Within r2SCAN ΔSCF on r2SCAN+rVV10 geometries, a C atom (in C2H5S; bonded to 2 H, C and S) of reacted EtSH (split into C2H5S (on Hf) and H (on O)) on HfO2 (amorphous, bare surface) (coverage 0.84 × 10¹⁴ cm⁻²) (remark: not checked against measurements; one small patch, and a learned potential made the glass; other products may be lower) is found to have a C 1s core-level shift vs. C bonded to 2 H, C and S in gas-phase EtSH of -1.70 eV, an initial-state part of the C 1s shift (relative to C bonded to 2 H, C and S in gaseous EtSH) of -0.21 eV and a final-state (screening) part of the C 1s shift (relative to C bonded to 2 H, C and S in gaseous EtSH) of -1.49 eV.